First-principles data

Within r2SCAN molecular dynamics, the recoil ejection of In from the surface of clean In$_{0.5}$Ga$_{0.5}$As(110) surface (kick along the outward normal to the In atom, which has 3 In-As bonds to the surface and lies 0.71 Å below the highest atom, 1.46 nm² cell at 0 K, one trajectory after a recoil of 6.059 eV) is found to have an atomic-sphere magnetic moment of the In at t = 147.81 fs of 0.01 μ_B, an atomic-sphere magnetic moment of the In at t = 179.23 fs of 0.00 μ_B, an atomic-sphere magnetic moment of the In at t = 208.63 fs of 0.02 μ_B and an atomic-sphere magnetic moment of the In at t = 244.63 fs of 0.11 μ_B.